Simulation summary

| Formula | Symmetry | Method | Remark | Result |
|---|---|---|---|---|
| tetragonal Li₂PuAsN | I4/mcm, No. 140 | hybrid DFT (HSE06) | - | calculated band-gap energy 0.7 eV |
| Ta2MnFe5B2 | P4/mbm | DFT (r2SCAN) | metallic, and in good metals electrons carry most of the heat | Pugh ratio (K/G) 1.49; longitudinal sound velocity 5.89 km/s; transverse acoustic velocity 3.51 km/s; mean acoustic wave velocity 3.88 km/s; Debye temp. 521 K; minimum lattice thermal conductivity κ_min 1.5 W/(m·K) |
| Tl2NbBr2Cl4 | C2/m | r2SCAN+rVV10 | - | distance to the convex hull 0.0 meV per atom; cohesive energy of the solid 3.53 eV atom⁻¹; calculated density 5.32 g/cm3; ΔH_f (incl. SOC) -1.298 eV atom⁻¹ |
| tetragonal Ta₂VSi₂ (tantalum vanadium silicide) | P4/mbm, No. 127 | DFT (r2SCAN) | - | calculated band-gap energy 0.0 eV |
| orthorhombic intermetallic Hf₃Ag₂In₃ | Immm, No. 71 | DFT (r2SCAN) | - | N(E_F) with SOC 0.41 per eV per atom |
| monoclinic Sr₂PtGe₂ (strontium platinum germanide) | C2/m, No. 12 | DFT (r2SCAN) | - | absorption cross section per particle volume (C_abs/V) for a small sphere immersed in water, 400 to 700 nm 19 μm²/μm³; absorption cross section per particle volume (C_abs/V) for a small sphere immersed in water, 700 to 1350 nm 8.6 μm²/μm³ |
| Y4PdS3 | Cmmm | DFT (r2SCAN) | - | Y–Pd nearest-neighbor distance 2.79 angstrom; Y–S nearest-neighbor distance 2.79 angstrom |
| triclinic C₂₂H₂₈K₂O₁₄ | P-1, No. 2 | r2SCAN+rVV10 | - | energy separation between the two highest valence bands 0.14 eV |
| V12PdGe3 | Pmmm | DFT (r2SCAN) | - | D(E_F) 1.11 per eV per atom |
| HfIn2 | Pnma | DFT (r2SCAN) | - | free-carrier plasma energy without interband screening 4.18 eV; smallest eigenvalue of the unscreened plasma frequency tensor 3.78 eV; energy of the lowest-lying plasmon 12.95 eV; total solar absorptance of an opaque surface 44 %; luminous transmittance T_lum for a 10 nm thin film 19 %; width of the hyperbolic region 0.00 eV |
| tetragonal ordered Nb₂W₂.₅Mo₀.₅ | P4/mmm, No. 123 | DFT (r2SCAN) | - | real permittivity ε′ at 633 nm -3.5; ε″(633 nm) 23 |
| trigonal palladium thiophosphate | P-3m1, No. 164 | r2SCAN+rVV10 | - | Pugh ratio (K/G) 1.77; longitudinal sound velocity 3.06 km/s; transverse acoustic velocity 1.74 km/s; mean acoustic wave velocity 1.93 km/s; Debye temp. 202 K; minimum lattice thermal conductivity κ_min 0.45 W/(m·K) |